First-principles data

## amorphous-phase InGaZnO4, O atom (bonded to 2 In and 1 Ga; 3.51 Å from the defect) at an O vacancy (charge 0; the missing O was bonded to 2 In and 1 Zn; nearest metals In at 1.7 Å, In at 2.0 Å, Zn at 2.6 Å, Ga at 3.4 Å and Ga at 3.7 Å)
LAK on r²SCAN geometries results
remark: such values missed their lab check; a learned potential made the glass
¹⁷O quadrupolar coupling constant C_Q: 3.31 MHz